barium strontium gold phosphide (BaSrAu$_2$P$_2$) (P$\bar{3}$m1) by HSE → wavenumber of the lowest-lying optical phonon at the Brillouin zone centre (negative if imaginary) 55.56 cm⁻¹
Cs2Al2P2S (C2/m), -1% biaxial strain in the (001) plane by PET-OMat-S (machine-learned potential) → wavenumber of the lowest-lying optical phonon at the Brillouin zone centre (negative if imaginary) 37.45 cm⁻¹